First-principles data

According to r2SCAN on r2SCAN+rVV10 geometries, a surface Mg atom (bonded to 5 O; 2.2 Å below the adsorbate-free surface's top heavy atom) beside intact adsorbed Mo(CO)6 on bare (100) face of MgO (coverage = 0.71/nm2) (remark: a bond of the surface opens) has a Q_Bader of Mg (ground state) of 1.66 e and an atoms-in-molecules (AIM) charge on Mg with the core vacancy present and its charge counted of 2.27 e.